Task: estimate the r2SCAN result for rhombohedral Bi<sub>2</sub>MgHfO<sub>6</sub> in R3.
Answer: c<sub>V</sub>(298 K) 0.284 J/(g K)

Q: What does r2SCAN give for orthorhombic Ga<sub>4</sub>CO<sub>4</sub> in Cmc2<sub>1</sub>?
A: The c<sub>V</sub>(298 K) is 0.461 J/(g K).